First-principles data

## RuFe (Pm3̄m)
r2SCAN meta-GGA results
remark: doubtful: it includes the strain energy of another functional's geometry
E_f: 0.09 eV/atom

## CsNS (Amm2)
DFT (PBEsol) results
E_f: 0.03 eV/atom

## Dy₅Co₂In₄ (Pbam)
DFT (PBE) results
E_f: -0.43 eV/atom

## YScGaN3 (Imm2)
DFT (PBEsol) results
E_f: -1.27 eV/atom

## Mo₄Se₃ (R3̄m)
DFT-LDA results
E_f: 0.09 eV/atom

## cubic lithium cesium molybdate
DFT (PBE) results
E_f: -2.21 eV/atom

## GdNbO4 (I41/amd)
r2SCAN meta-GGA results
remark: doubtful: it includes the strain energy of another functional's geometry
E_f: -3.23 eV/atom

## Sn₄Ge₂Se₃Te₃ (P2/m)
DFT-LDA results
E_f: -0.21 eV/atom

## Ga2AlN3 (P3m1), P3m1 order with 33% unlike pairs
WC results
E_f: -1.07 eV/atom

## VTaC₂ (R3̄m)
optB88-vdW results
remark: doubtful: it includes the strain energy of another functional's geometry
E_f: -0.59 eV/atom

## Hf₂SnSe₆ (Immm)
SevenNet-0 (machine-learned potential) results
remark: doubtful: it relaxed to a cell whose proportions differ from the given one's by over 8%
E_f: -0.87 eV/atom

## WVSeTe₃ (P3m1)
MACE-MPA-0 (machine-learned potential) results
remark: doubtful: it includes the strain energy of another functional's geometry
E_f: -0.30 eV/atom

## GeSi4C5 (R3m)
SCAN results
remark: doubtful: it includes the strain energy of another functional's geometry
E_f: -0.18 eV/atom

## AgBiO2 (P21/m)
DFT (PBE) results
remark: doubtful: it includes the strain energy of another functional's geometry
E_f: -0.74 eV/atom

## Ti₅Mo₂C₃N₄ (Cm)
DFT-LDA results
remark: doubtful: it includes the strain energy of another functional's geometry
E_f: -1.33 eV/atom

## ScNbGa₂ (Pmm2)
r2SCAN meta-GGA results
remark: doubtful: it includes the strain energy of another functional's geometry
E_f: -0.26 eV/atom

## Y₃LuO₆ (R3)
MACE-MPA-0 (machine-learned potential) results
E_f: -3.71 eV/atom

## Zn₄ZrGeSi₂N₈ (P1)
PW91 results
remark: doubtful: it includes the strain energy of another functional's geometry
E_f: -0.64 eV/atom

## ordered Hf₀.₅Zr₀.₅ (P6̄m2)
DFT (PBE) results
E_f: 0.00 eV/atom

## LiMnPO₄ (LMP) (R3̄)
PW91 results
remark: not the ground state
E_f: -2.13 eV/atom

## Pb₂ZrSnO₆ (P4mm)
SevenNet-l3i5 (machine-learned potential) results
E_f: -1.90 eV/atom

## Al2PSb (P3m1)
WC results
E_f: -0.28 eV/atom

## LiCaHGeO₄ (P2₁)
MACE-MPA-0+D3(BJ) (machine-learned potential) results
E_f: -2.29 eV/atom

## RbKNb₂O₆ (P4/mmm)
SevenNet-l3i5 (machine-learned potential) results
E_f: -2.39 eV/atom

## TiTaNb₂N₄ (R3̄m)
AM05 results
remark: doubtful: it includes the strain energy of another functional's geometry
E_f: -1.26 eV/atom

## Ba7CaZr8O24 (Pm-3m)
DFT (PBE) results
E_f: -3.27 eV/atom

## Re₂AuGa (P4/mmm)
DFT (PBE) results
remark: doubtful: it includes the strain energy of another functional's geometry
E_f: 0.51 eV/atom

## ordered W₀.₂₅Mo₀.₇₅O₃ (Pm)
DFT-LDA results
remark: doubtful: it includes the strain energy of another functional's geometry
E_f: -2.24 eV/atom

## CdMg₄SeTe₄ (R3̄m)
MACE-MPA-0 (machine-learned potential) results
E_f: -0.78 eV/atom

## Ta₂NbVGe₂ (P3m1)
rev-vdW-DF2 results
remark: doubtful: it includes the strain energy of another functional's geometry
E_f: 0.07 eV/atom

## Co2MnO5 (C2/c)
PBE+U results
E_f: -1.43 eV/atom

## Na₂Mn₂PAs (P4mm)
MACE-MPA-0 (machine-learned potential) results
remark: doubtful: it relaxed to a cell whose proportions differ from the given one's by over 8%
E_f: -0.40 eV/atom